DFT results

| Crystal | Symmetry | Case | measured | Method | Result |
|---|---|---|---|---|---|
| orthorhombic IrPtGe | Pnma | (101)-oriented surface | - | r²SCAN | specific surface energy 1.8 J/m2 |
| orthorhombic LaRu2B2 | Fddd | - | - | r²SCAN | D_calc 7.97 g/cc; decomposition energy (negative if stable) -64 meV/atom; cohesive energy 6.37 eV per atom; density of states at the Fermi energy 0.38 per eV per atom |
| CsCl-type YAg | - | (111)-oriented surface | - | GGA-PBE | vacuum work function 3.0 eV |
| 4H-SiC grown at T = 1550 °C with anion share 1 and doped with Al to 10^17.8 cm^-3 | - | - | - | Our DFT code (r²SCAN) | log₁₀ of the free-hole density nh in cm⁻³ 17.31; log₁₀ of the solute saturation concentration in cm⁻³ 20.00; supersaturation Δμ -1.41 eV |
| Si, doped with 10^18.7 cm⁻³ Ga, grown at 750 °C with 10^−1 bar of hydrogen, annealed at 300 °C | - | - | - | HSE (25% exact exchange in Si, 33% in Ge) defect energies with mass action | log₁₀ of the free-hole density nh in cm⁻³ 18.48; supersaturation Δμ -0.165 eV |
| cubic thorium (Th) | Fm-3m | (110)-oriented surface | Th (Fm-3m): work function = 3.51 eV (thermionic emission) | GGA-PBE | vacuum work function 3.1 eV |
| cubic sodium molybdate (Na2MoO4) | Fd-3m | start: r²SCAN | optical gap = 4.57 eV (absorption edge from [F(R)hv]^2 plot, UV-Vis diffuse reflectance) | GW (G0W0@r²SCAN) | calculated Eg 7.5 eV |
| LiLu2Ir | Fm-3m | species: O2 | - | r²SCAN | −ΔE_rxn for O2 uptake 12.01 eV per molecule; first-step O2 uptake by mass 5.8 % |
| defect in Si with 1 extra C and 2 extra Si (q = +2, structure 410031) | - | - | - | Our DFT code (PBEsol) | energy relative to the starting structure -0.32 eV |
| CsNi4S4 | R-3m | - | - | GGA-PBE | magnetization M 0.0 Bohr magnetons per atom |
| magnesium-doped CuGaS2 containing 39 mol% CuAlS2, with a dopant concentration of 10^19 cm⁻³, grown at 400 °C with anion and copper shares of 1 and 0.1 respectively | - | - | - | VASP (PBEsol) | log₁₀ of the free-hole density nh in cm⁻³ 20.47; common logarithm of the compensating charge per cubic centimetre 16.93; supersaturation Δμ -0.0310 eV |
| monoclinic PdInCl7 | C2/m | - | - | HSE | calculated Eg 1.4 eV |